Calculated properties

Crystal; Space group; System; Functional; Remark; Result; observed
ordered Sn0.5Si0.5O2; Cmmm; uniaxially strained by +1% along [001]; DFT-PBEsol; -; cell volume per atom 10.0 Å^3/atom; -
BeSe4Zn3; Pm; +2.4% equibiaxial strain in (010), other strain components zero; DFT-r2SCAN; -; "nearest-neighbor distance averaged over all atoms 2.388 Å; shortest Zn–neighbor distance in the first coordination shell 2.449 Å; distance from Zn to its farthest first-shell neighbor 2.536 Å"; -
CdClI2; C2; -; DFT-PBEsol; -; "modulus of rigidity (Hill average) 2.32 GPa; polycrystalline Young's modulus (Hill) 6.03 GPa; frequency of the highest optical mode at Γ in the computed cell 236.3 cm-1; ν_VRH 0.300; aggregate compressional wave velocity V_P 1.394 km s⁻¹; transverse sound velocity v_t of the polycrystalline aggregate 0.745 km s⁻¹"; -
Ge5Pb3; Pmm2; -; r2SCAN+rVV10; -; density of states N(E) averaged over approximately E_F ± 0.4 eV 0.180 states/eV per atom; -
CuTe2Y; R3m; -; HSE06+D3(BJ); -; "calculated minimum direct band gap 1.442 eV; directionally averaged hole effective mass (harmonic mean) 0.374 m_0"; -
CuLi2Sn; F-43m; -; PET-MAD-S 1.6 (machine-learned potential); -; formation energy from the elements -0.34 eV atom⁻¹; -
AlLiPtTi; F-43m; fixed LiTiPtGa cell; PBEsol+DMFT; -; "largest persistent d-electron local moment in the paramagnet 0.000 μ_B; maximum instantaneous local moment of a d shell 1.625 μ_B"; -
Cu2LaPt3; Cmmm; -; HSEsol; -; calculated bandgap energy 0.00 eV; -
ordered ZrS1.5Te0.5; P3m1; -; HSE06+D3(BJ); -; formation energy from the elements -1.65 eV atom⁻¹; -
HI2Nd; P63/mmc; -; r2SCAN+D3(BJ); doubtful: the cells may be in different spin or electronic states, so their differences needn't come from the stated change; largest local spin magnetic moment μ_spin 2.937 μ_B; -
Cu2Pt; Cmcm; -; DFT-r2SCAN; -; "mass per unit volume 13.82 g cm⁻³; nearest-neighbor distance averaged over all atoms 2.592 Å; lattice constant a 7.889 Å; lattice parameter b 4.516 Å; cell length c 4.346 Å; mean Pt-site bond distance (CN = 12) 2.638 Å"; -
HfYZn4; P4/mmm; -; WC; -; cell volume per atom 16.9 Å^3/atom; -
Hg3S2Se; P31m; fixed Cd3S2Se cell; DFT-r2SCAN; -; "nearest-neighbor distance averaged over all atoms 2.561 Å; mean Hg-site bond distance (CN = 4) 2.583 Å"; -
ordered Ga0.25Al0.75As0.25Sb0.75; P3m1; -; DFT-r2SCAN; -; "lattice constant a 4.271 Å; cell length c 14.08 Å; mass per unit volume 4.411 g cm⁻³; nearest-neighbor distance averaged over all atoms 2.592 Å"; -
MgNiPt2; C2/m; -; SOGGA; -; cell volume per atom 13.7 Å^3/atom; -
CMn3Zn; Pm-3m; (110) plane strained biaxially by +2.4%; DFT-HSE06; -; net spin moment 2.22 μB/atom; unstrained CMn3Zn (cubic perovskite, Pm-3m): saturation moment per atom 0.942 μB (ferromagnetic cubic phase, extrapolated from 231 K)